DFT results

Task: estimate the MACE-MPA-0 (machine-learned potential) result for ZnMg3Cd4O8 (space group P1).
Answer: Voigt–Reuss–Hill shear modulus 29.97 GPa, modulus of elasticity (Hill average) 81.69 GPa, maximum phonon frequency at Γ (simulation cell) 509.1 cm^-1, mixing enthalpy with respect to Cm CdZnO2 and Cm CdMgO2 -1.801 meV per atom, ν_H 0.363 and polycrystalline longitudinal sound velocity 5.203 km s⁻¹